Calculated properties

With BEEF-vdW, we obtain for the (001) surface of Tl2HgBr4 in C2/m (22.2 Å film) an EA of 3.88 eV. With MACE-MPA-0 (machine-learned potential), we obtain for MgGa2SeSTe2 in P1 a polycrystalline transverse sound velocity of 1.967 km/s and a Debye temperature from elastic constants of 212.2 K. With r2SCAN meta-GGA, we obtain for a Co(Cu)^{0} center (site 2 of 2) in Co5Cu3 intermetallic in Fmm2 (simulation box of 32 atoms) a mean density of states in a window of roughly ±0.4 eV centred on E_F of 0.769 states/eV per atom, a spin polarisation of the electronic states near the Fermi level of -64.26 %, a net magnetic moment of the simulation cell (spin only) of 38.84 μ_B and a maximum spin magnetic moment on a single atom of 1.979 μ_B. With PBEsol+D3(BJ), we obtain for a Br(Te) center (next to 3 Cd and 1 Mg) in Mg3Cd3S4Te2 in P3m1 (1-in-8 replacement) a computed maximum bandgap in the neighbourhood of the Fermi energy of 0.544 eV and a computed energy gap between occupied and unoccupied states of 0.000 eV. With r2SCAN meta-GGA, we obtain for As substituting for Te in Cd2Zn2Se3Te in C2 (1 in 4) a lattice constant a of 13.29 Å, a b lattice parameter of 5.976 Å, a cell length c of 5.982 Å, an average distance from the dopant site to its 4 nearest neighbors of 2.510 Å and a ΔV_atom/V_atom of -1.497 %. Calculations on an Al(Pt) center (site 2 of 2) in FePt3 intermetallic in P4/mmm (1-in-24 replacement) with PBEsol+DMFT yield a max. long-lived d moment (PM state) of 2.907 μ_B and a largest instantaneous d-electron local moment of 3.046 μ_B. Calculations on ordered CdSn0.5Ge0.5As2 in I-4 with PET-OMAD-S (machine-learned potential) yield a volume of 26.5 Å³ per atom. With r2SCAN meta-GGA, we obtain for a V(N)^{0} center (next to 1 Ta and 5 Zr) in zirconium tantalum nitride (Zr3TaN2) in Cmcm (simulation box of 24 atoms) a mean density of states in a window of roughly ±0.4 eV centred on E_F of 0.479 states/eV per atom. With r2SCAN meta-GGA, we obtain for the (100) surface plane of Pt3Pd7 intermetallic in C2/m (film 13.7 angstroms in thickness) a mean nearest-neighbor separation of 2.694 Å, a z_max − z_min of the slab's atomic positions of 12.34 Å and a shortest interatomic distance d_min of 2.628 Å. Calculations on an As(Sn) center in CaPtSn intermetallic in P31m (1-in-9 replacement) with r2SCAN meta-GGA yield a mean density of states in a window of roughly ±0.4 eV centred on E_F of 0.429 states/eV per atom. Calculations on the (11-20) surface of La5NS4 in R-3m (6.0 Å film) with r2SCAN meta-GGA yield a mean nearest-neighbor separation of 2.749 Å, a z_max − z_min of the slab's atomic positions of 4.259 Å and a shortest interatomic distance d_min of 2.398 Å. With HSE06 hybrid DFT, we obtain for a thin (11-20)-oriented layer of platinum iron oxide (PtFeO2) (around 8 Å in thickness, indices relative to the ordered structure's axes, outermost Fe exchanged for Co) (remark: doubtful: the cells may be in different spin or electronic states, so their differences needn't come from the stated change) a net spin moment of 0.47 Bohr magnetons per atom. Calculations on an As(Si) center in scandium palladium aluminum silicide (Sc3PdAl3Si2) in P31m (1-in-6 replacement) with r2SCAN meta-GGA yield a lattice constant a of 6.634 Å, a cell length c of 4.045 Å, an average distance from the dopant site to its 9 nearest neighbors of 2.784 Å and a ΔV_atom/V_atom of 0.381 %. With PET-OMat-S (machine-learned potential), we obtain for a Ni(Co) center in Ti2MnRh2CoAl2 in P-4m2 (1-in-4 replacement) an energy of substitution of -0.10 eV. With HSE06 hybrid DFT, we obtain for Re substituting for Hf (10-fold site) in Hf3Te2 in I4/mmm (1 in 15) a mean density of states in a window of roughly ±0.4 eV centred on E_F of 0.315 states/eV per atom. Calculations on SrAu4In in F-43m with DFT (PBEsol) yield a Poisson's ratio from the Hill-averaged bulk and shear moduli of 0.404.